1. TlNi₂GeVO₇ (space group R3̄): r2SCAN+U heat of formation -1.73 eV/atom
2. Ni2Au3Zn2Ga (space group P4/nmm): r2SCAN shear modulus μ 25 GPa, tensile modulus 72 GPa